DFT results

Compound; Space group; Theory; Result
Ba2Zn3In4Al; P-4m2; DFT-r2SCAN; "mean Bader basin volume V_Bader of Ba 27.9 Å³; mean Bader basin volume V_Bader of Zn 21.7 Å³; mean Bader basin volume V_Bader of In 29.0 Å³; mean Bader basin volume V_Bader of Al 19.7 Å³"
Hg5Re2O10; P21/c; r2SCAN+rVV10; average electron effective mass 0.40 m_0
C14H10N4; P-1; r2SCAN+rVV10; "occupation n_2p per C atom 2.8; barycentre of the filled part of the C 2p band referenced to the valence band edge Ev -4.99 eV; occupation n_1s per H atom 0.7; barycentre of the filled part of the H 1s band referenced to the valence band edge Ev -6.05 eV; occupation n_2p per N atom 3.3; barycentre of the filled part of the N 2p band referenced to the valence band edge Ev -3.75 eV"
Au2Ti5C3; R-3m; DFT-r2SCAN; "position of the reflectivity dip 650 nm; reflectance at the dip minimum 46 %"